Calculated properties

[DFT-HSE06] Rb3FeO3 in C2/m: calculated band gap = 3.51 eV
[DFT-HSE06] Sr2MnSb2 in No. 62: calculated band gap = 1.39 eV
[DFT-HSE06] weberite-type Gd3NbO7 in No. 63: calculated band gap = 4.31 eV
[DFT-HSE06] Rb3Ag2FeCl9 in No. 164: calculated band gap = 0.00 eV
[DFT-HSE06] K2PuSbTe4 in No. 10: calculated band gap = 1.57 eV
[DFT-HSE06] Sr3SeS2 in No. 71: calculated band gap = 3.25 eV
[DFT-HSE06] Ba4Ir3TaO12 in No. 166: calculated band gap = 1.29 eV
[DFT-HSE06] Rb2RuCl5F in No. 107: calculated band gap = 2.05 eV
[DFT-HSE06] CuAg4Au5 in No. 123: calculated band gap = 0.00 eV
[DFT-HSE06] Cs3K2TlF6 in C2/m: calculated band gap = 5.31 eV
[DFT-r2SCAN] Nb3PN in No. 63: calculated band gap = 0.00 eV
[DFT-HSE06] Zr2Te in No. 12: calculated band gap = 0.00 eV
[DFT-HSE06] MnTi(BO3)2 in No. 148: calculated band gap = 3.36 eV
[DFT-r2SCAN] SrScGa2 in No. 123: calculated band gap = 0.00 eV
[DFT-HSE06] Ca3PbBr6Cl2 in No. 12: calculated band gap = 4.58 eV
[DFT-HSE06] CuGe3Se4 in No. 31: calculated band gap = 0.00 eV